DFT results

Within HSE, O vacancy with 2 added F atoms near the amorphous HfO2/amorphous InGa3Zn2O8 interface (depth in a-InGa3Zn2O8 = 6.3 Å, relative to interface 1) (remark: one site in one model; not checked against measurements) is found to have an EB (positive = exothermic binding) from 2 atomic F, same charge 0 on both sides of the reaction of 8.52 eV and a total binding energy with respect to 2 isolated F atoms (positive = stable), Fermi level at the a-InGa3Zn2O8 conduction band edge of 8.52 eV.
an O vacancy with added 2 F near the interface of amorphous HfO2 on amorphous In3GaZn2O8 (6.4 Å into the amorphous In3GaZn2O8 from interface 1) was studied in r²SCAN (remark: one site in one model; a lower structure may be missing; not checked against measurements), where its passivation energy gain relative to 2 free F atoms (positive = bound), for the Fermi level at EV in a-In3GaZn2O8 equals 5.27 eV, its Eb relative to 2 free F atoms (positive if bound), EF at midgap of a-In3GaZn2O8 equals 6.45 eV and its total binding energy with respect to 2 isolated F atoms (positive = stable), Fermi level at the a-In3GaZn2O8 conduction band edge equals 7.63 eV.
Within HISS, O vacancy with 2 added F atoms near the amorphous SiO2/amorphous InGaZnO4 interface (depth in a-InGaZnO4 = 0.7 Å, relative to interface 2) (remark: one site in one model; not checked against measurements) is found to have an EB (positive = exothermic binding) from 2 atomic F, same charge 0 on both sides of the reaction of 10.85 eV.
an O vacancy with added 2 F near the interface of amorphous Al2O3 on amorphous In3GaZn2O8 (6.7 Å into the amorphous In3GaZn2O8 from interface 2) was studied in HISS (remark: one site in one model; the defect moves or rebonds away from this site; a lower structure may be missing; not checked against measurements), where its passivation energy gain relative to 2 free F atoms (positive = bound), for the Fermi level at EV in a-In3GaZn2O8 equals 2.09 eV, its Eb relative to 2 free F atoms (positive if bound), EF at midgap of a-In3GaZn2O8 equals 5.27 eV and its total binding energy with respect to 2 isolated F atoms (positive = stable), Fermi level at the a-In3GaZn2O8 conduction band edge equals 8.46 eV.
a vacant O site with 2 fluorine atoms introduced, located close to where amorphous Al2O3 meets the (001) face of bixbyite In2O3 (depth in a-Al2O3 = 1.2 Å, relative to interface 1) was studied in HISS (remark: one site in one model; a lower structure may be missing; not checked against measurements), where its binding energy (positive if bound) relative to 2 free F atoms (Fermi level at the VBM of bixbyite In2O3) equals 2.49 eV, its binding energy (positive if bound) relative to 2 free F atoms (Fermi level at mid-gap of bixbyite In2O3) equals 6.04 eV and its binding energy (positive if bound) relative to 2 free F atoms (Fermi level at the CBM of bixbyite In2O3) equals 9.58 eV.
O vacancy with 2 added F atoms near the amorphous Al2O3/amorphous InGaZnO4 interface (depth in a-InGaZnO4 = 6.6 Å, relative to interface 2) was studied in HSE (remark: one site in one model; a lower structure may be missing; not checked against measurements), where its passivation energy gain relative to 2 free F atoms (positive = bound), for the Fermi level at EV in a-InGaZnO4 equals 3.84 eV and its Eb relative to 2 free F atoms (positive if bound), EF at midgap of a-InGaZnO4 equals 6.46 eV.
an O vacancy with added 2 F near the interface of amorphous HfO2 on amorphous SiO2 (0.3 Å into the amorphous HfO2 from interface 1) was studied in HSE (remark: one site in one model; a lower structure may be missing; not checked against measurements), where its passivation energy gain relative to 2 free F atoms (positive = bound), for the Fermi level at EV in a-HfO2 equals 4.31 eV and its Eb relative to 2 free F atoms (positive if bound), EF at midgap of a-HfO2 equals 9.86 eV.
O vacancy with 2 added F atoms near the amorphous HfO2/amorphous InGaZn4O7 interface (depth in a-InGaZn4O7 = 0.9 Å, relative to interface 2) was studied in r²SCAN (remark: one site in one model; a nearby site is lower; a lower state of another sort isn't counted; a lower structure may be missing; not checked against measurements), where its passivation energy gain relative to 2 free F atoms (positive = bound), for the Fermi level at EV in a-InGaZn4O7 equals 8.36 eV.